{"formula": "polar orthorhombic (Pca21) ZrO₂ with Y on 3.12% of the cation sites and Nb on 3.12% of the cation sites", "case": "fully relaxed, one Zr₃₀YNbO₆₄ special quasirandom structure (SQS), single-domain, x_1 along the long axis and x_3 along P, with P referenced to fluorite", "xc": "GGA-PBEsol", "remark": "not checked against measurements", "elastic constant C11 [GPa]": 355, "elastic constant C22 [GPa]": 371, "elastic constant C33 [GPa]": 358, "elastic constant C23 [GPa]": 124, "elastic constant C13 [GPa]": 109, "elastic constant C12 [GPa]": 141}
{"formula": "Co atom inserted into amorphous Si₃N₄", "case": "most stable site in each amorphous cell, cell-averaged", "xc": "PBEsol on r2SCAN geometries", "remark": "not checked against measurements; a learned potential made the glass; the guest binds to a flaw of the glass in some cells", "transition level above valence band (+2/+1) [eV]": 0.52}
{"formula": "GaP (gallium phosphide)", "sg": "F4̄3m", "case": "90° Lomer dislocation, Burgers vector 1/2⟨110⟩, line along ⟨110⟩, glide plane (001), core structure: 5/7 ring, dipole array with cores 19 Å apart", "xc": "r²SCAN", "remark": "not checked against measurements; depends a little on where the elastic correction puts the line; the crystal between the cell's cores is strongly sheared", "core energy (core radius b, mean of the Ga and P cores) [eV/Å]": 0.278}
{"formula": "methylated amorphous SiO₂ with 2.8 × 10¹⁴ Si-CH₃/cm² and 1.4 × 10¹⁴ OH/cm² (SiOCH model)", "case": "MoO2Cl2 adsorbed on a full inhibitor layer of butylphosphonic acid (bound by BuPO3H2 + OH* → PC4H10O3* + H2O; 0.7 per nm²), 1.45 nm² surface unit cell", "xc": "HSE06-D3(BJ)//r2SCAN+rVV10", "remark": "not checked against measurements; one patch of a glass that a learned potential made; the slab may have a lower form", "molecular adsorption energy (negative if bound) [eV]": -1.09}
{"formula": "O-site H (H_O) in an amorphous InGaZnO₄ model cooled at 270 K/ps", "case": "averaged over sites, Fermi level at EC, chemical potentials from ½O₂ and ½H₂", "xc": "r²SCAN", "remark": "a learned potential made the glass; not checked against measurements", "formation energy (charge +1) [eV]": 3.07}
{"formula": "Cu₂O(100) slab with 5.6 bridge-bonded OH per nm² (native Cu oxide model)", "case": "reaction O-H* + HfCp2Cl2 → O-Hf(C5H5)Cl2* + CpH (HfCp2Cl2 = dichlorobis(cyclopentadienyl)hafnium), 1.43 nm² surface unit cell", "xc": "HSE06-D3(BJ)//r2SCAN+rVV10", "remark": "not checked against measurements", "reaction energy (from the separated reactants to the adsorbed products) [eV]": -0.75, "reaction energy (from the separated reactants to the separated products) [eV]": -0.90, "reaction energy (from the separated reactants to the separated products, with the surface annealed) [eV]": -1.15}
{"formula": "the reaction SiH4* → SiH3* + H* on Si-terminated tetragonal MoSi2(112) precovered with 7.3 O per nm²", "case": "1.24 nm² cell", "xc": "r2SCAN+rVV10//rev-vdW-DF2", "remark": "the same calculation in rev-vdW-DF2 missed its lab check on clean surfaces' barriers; the layer has a lower arrangement that the search missed; the surface itself rearranges; counts from the reactant's rearranged layer; may include a further rebuilding of the surface; it binds differently on the clean surface", "energy of the transition state less that on the clean surface, both relative to the gas [eV]": 0.33}
{"formula": "4H-SiC", "sg": "P63mc", "case": "B on Si's site next to P on Si's site, 4H polytype, charge 0, on the Si site with 4 C at 1.89 to 1.90 Å and the Si site with 4 C at 1.88 to 1.89 Å, atom: C with 1 P at 1.82 Å, 1 B at 1.84 Å and 2 Si at 1.91 Å, 1.8 Å from the defect", "xc": "PBEsol ΔSCF on r2SCAN geometries", "remark": "such values missed their lab check", "core-level C 1s binding-energy shift (relative to the same site in the perfect crystal) [eV]": 0.51, "core-level C 1s binding-energy shift (relative to the mean over C's sites in the perfect crystal) [eV]": 0.48}
{"formula": "AlCl₃ on the fully Ge–Cl terminated Ge(111) surface", "case": "molecular adsorption, coverage 0.80 nm⁻²", "xc": "ωB97M-V//r2SCAN+rVV10", "remark": "not checked against measurements; counts from the monomer, though the vapour can be largely dimers", "adsorption energy (negative if bound) [eV]": -0.37}
{"formula": "Br incorporated at one Si lattice site in the surface plane of NiSi(010) with mixed Ni–Si termination", "case": "indexed with b < a < c, Br off-site after relaxation", "xc": "rev-vdW-DF2", "height of Br above the clean surface's top atoms [Å]": 1.59, "displacement of Br from the lattice site [Å]": 1.82, "distance from Br to the nearest Ni [Å]": 2.35, "Bader charge of Br [e]": -0.40, "largest displacement of a host atom [Å]": 0.11}
{"formula": "SrTiO₃ (perovskite)", "case": "(001) film clamped to the lattice of BaSnO3, space group Ima2", "xc": "r2SCAN+rVV10", "remark": "not checked against measurements", "effective coordination number of Ti": 4.4, "largest displacement of Ti from its ideal site [Å]": 0.30, "largest displacement of O from its ideal site [Å]": 0.24}
{"formula": "L10 PtCd", "xc": "r2SCAN + Boltzmann transport with electron-phonon scattering", "remark": "this method missed its lab check", "phonon-limited resistivity at 295 K (along a) [μΩ cm]": 4.47, "phonon-limited resistivity at 295 K (along c) [μΩ cm]": 2.67, "phonon-limited resistivity at 295 K (from the conductivity's mean over directions) [μΩ cm]": 3.65, "electron mean free path at 295 K, as ρλ over the phonon-limited resistivity [nm]": 30.5}
{"formula": "HfF₄(100) with one added HfF₄ unit", "case": "ligand transfer F* + AlCl(CH3)2 → CH3* + AlFCl(CH3), which hands CH3 to the added Hf atom (originally bonded to 6 F), surface unit cell of 1.52 nm²", "xc": "ωB97M-V//r2SCAN+rVV10", "remark": "r2SCAN+rVV10 missed its lab check on barriers; a higher saddle may lie on the way; the barrier may be largely the molecule's release from another site", "activation barrier (from the adsorbed state) [eV]": 1.16, "transition-state energy (relative to the separated reactants) [eV]": -0.83, "reverse barrier (from the adsorbed products) [eV]": 0.29, "overall barrier (largest rise from any state to a later one, desorption included) [eV]": 2.33}
{"formula": "amorphous HfO₂ with 6.7 OH/nm²", "case": "reaction Ru(tmm)(CO)3 → Ru(tmm)(CO)2* + CO (Ru(tmm)(CO)3 = tricarbonyl(trimethylenemethane)ruthenium) at a full inhibitor layer of acetylacetone (enol) (bound by Hacac + OH* → C5H7O2* + H2O; 3.3 per nm²), less one molecule per cell,, 1.19 nm² surface unit cell", "xc": "HSE06-D3(BJ)//r2SCAN+rVV10", "remark": "not checked against measurements; one patch of a glass that a learned potential made", "reaction energy (from the separated reactants to the adsorbed products) [eV]": 1.26, "reaction energy (from the separated reactants to the separated products) [eV]": 1.08}
{"formula": "the reaction RhCl(PF3)2* + AlI2* → Rh(PF3)2* + AlClI2* on Al/Rh-terminated RhAl(110)", "xc": "RPBE//rev-vdW-DF2", "remark": "a pose with a barely broken bond is lower; only an estimate, as no saddle converged; the top lies below the separated reactants or products", "activation barrier from the separately adsorbed reactants [eV]": -0.16}
{"formula": "cubic rocksalt (B1) Ga₀.₇₅Sc₀.₂₅N with 2.08% yttrium substitution on the cation sublattice", "case": "zero external stress, random alloy modelled by one Ga₃₅Sc₁₂YN₄₈ SQS", "xc": "r2SCAN+rVV10", "remark": "the same calculation in HSE06 missed its lab check", "theoretical band gap (counting any defect levels) [eV]": 1.9}
{"formula": "reaction Ru(acac)2(CO)2* → Ru(CH3C(O)CHC(CH2)O)(acac)(CO)2* + H* on Ru(0001) precovered with 15.7 Si per nm²", "case": "1.59 nm² cell, acac: acetylacetonate", "xc": "harmonic transition-state theory on r2SCAN+rVV10//rev-vdW-DF2", "remark": "the same calculation in rev-vdW-DF2 missed its lab check on clean surfaces' barriers; the search may have missed a lower arrangement of the layer; the barrier may be too low, as DFT didn't follow the whole path", "log10 of the forward rate constant in s⁻¹ (200 °C)": 8.9, "log10 of the forward rate constant in s⁻¹ (300 °C)": 9.4, "log10 of the forward rate constant in s⁻¹ (400 °C)": 9.7, "log10 of the reaction probability per collision from the gas (300 °C)": -2.0}
{"formula": "EI fragmentation pathway HBr + e⁻ → Br⁺ + H + 2e⁻ (gas phase)", "xc": "ωB97M-V//ωB97X-D3(BJ)", "remark": "not checked against measurements", "thermochemical threshold energy at 0 K [eV]": 15.33}
{"formula": "aqueous cleavage of the Si-O bond of Si(OPO(OH)2)(OSiH3)2-OSiH3 (a cluster model of SiO2) by acid hydrolysis with H3O⁺", "case": "associative attack at 1 molar etchant, with 3 more water molecules included explicitly", "xc": "PBE0-D3(BJ)/SMD//B3LYP-D4", "remark": "this method missed its lab check; probably too high, as the hydronium must stay beside the bond", "Gibbs energy of the reactant complex relative to the separated reactants (25 °C) [kJ/mol]": -4.6, "Gibbs energy of the first transition state relative to the separated reactants (Si-O forms, 25 °C) [kJ/mol]": 58.5, "Gibbs energy of the first intermediate relative to the separated reactants (adduct, 25 °C) [kJ/mol]": 50.9, "Gibbs energy of the second transition state relative to the separated reactants (H transfer, 25 °C) [kJ/mol]": 62.3, "Gibbs energy of the second intermediate relative to the separated reactants (adduct, 25 °C) [kJ/mol]": 62.6, "Gibbs energy of the third transition state relative to the separated reactants (Si-O breaks and H transfer, 25 °C) [kJ/mol]": 63.5}
{"formula": "Mg atom inserted into amorphous LaAlO₃", "case": "most stable site in each amorphous cell, cell-averaged", "xc": "r²SCAN", "remark": "not checked against measurements; a learned potential made the glass; charge or spin leaves the guest in some cells; a charge between them is left out, as it didn't stay on the guest", "transition level above valence band (+2/0) [eV]": 3.83}
{"formula": "interstitial H in amorphous In-Ga-O with an In/Ga atomic ratio of 1/1", "case": "number of atoms: 180, sample index: 2, Fermi level: CBM, reference: ½H₂", "xc": "HISS", "remark": "a learned potential made the glass; the activation energy is too high, to judge by measurements", "lowest formation energy plus long-range migration barrier (charge +1) [eV]": 0.55}
{"formula": "Si(100)-(2×1), with one H on each dimer atom", "case": "band of the antisymmetric C-H stretch of CH3 bonded to O (the higher in wavenumber of 2 such; 2 modes per cell) at the reacting site after the step Si-H* + Si(nPr)(OMe)3 → Si-Si(nPr)(OMe)2* + MeOH, 1.2 nm² cell", "xc": "r2SCAN+rVV10", "remark": "the product may have lower forms", "harmonic wavenumber (intensity-weighted mean) [cm-1]": 3092, "anharmonic wavenumber (Morse estimate) [cm-1]": 2958, "harmonic wavenumber with D in place of H [cm-1]": 2292}
{"formula": "wurtzite AlN with Zn on 8.33% of the cation sites and Zr on 8.33% of the cation sites", "case": "(0001) film at -1% biaxial strain, one quasi-random Al40Zn4Zr4N48 cell, single domain", "xc": "DFT-LDA", "remark": "the same calculation in r2SCAN+rVV10 missed its lab check", "piezoelectric constant d33,f of a clamped film (along its normal) [pm/V]": 5.14}
{"formula": "Ir(111) surface with a 1/4 ML (2×2) oxygen overlayer in fcc hollow sites", "case": "C atom (in C3H5O; bonded to 3 H and C) of reacted EtCOOH (split into C3H5O (on Ir and O) and OH (on Ir)), areal coverage of 0.98 per square nanometer", "xc": "r2SCAN on r2SCAN+rVV10 geometries", "remark": "other products may be lower", "Bader charge of C (ground state) [e]": 0.00}